SiMe3(OMe) adsorbed on TiN(111), with a full layer of O in the places of the next N, coverage 1.08 per nm², intact; r2SCAN+rVV10 (remark: an idealized termination; a bond of the surface opens); shortest bond length between an O atom of the adsorbate and an Ti atom of the surface 2.01 Å; largest change in Si–O bond distance upon adsorption 0.091 Å; largest change in C–O bond distance upon adsorption 0.043 Å; largest change in Si–C bond distance upon adsorption -0.021 Å
atomic O adsorbed on bare C54-TiSi2(001), coverage 0.64 per nm²; r2SCAN+rVV10 (remark: the thin slab distorts; the surface is metastable, as it has a lower form); shortest bond length between an O atom of the adsorbate and an Ti atom of the surface 1.88 Å; shortest bond length between an O atom of the adsorbate and an Si atom of the surface 1.67 Å
H2O on fluorinated anatase TiO2(101) (5.2 terminal and 5.2 bridging F per nm²), coverage 0.86 per nm², intact; r2SCAN+rVV10; shortest bond length between an O atom of the adsorbate and an Ti atom of the surface 2.25 Å; shortest O-H···F hydrogen bond length, from adsorbate H to acceptor F 1.86 Å; largest change in O–H bond distance upon adsorption 0.013 Å